DFT results

VTeS [P2/m], spins alternating (001) planes; rVV10; average volume per atom 22 Å^3/atom
MoWN4 [P-6m2], (11-20)-plane biaxial strain: +2%; GGA-PBEsol (remark: doubtful); CBM effective mass 0.80 m_0
Cs6AgAuSe2 [P-6m2]; GGA-PBEsol (remark: without LO-TO splitting); maximum zone-center phonon frequency (no LO-TO splitting) 147 cm^-1
Ga2SiO5 [Pnma], P = 6 GPa; GGA-PBEsol; m_h* (harmonic average over directions) 3.131 m_0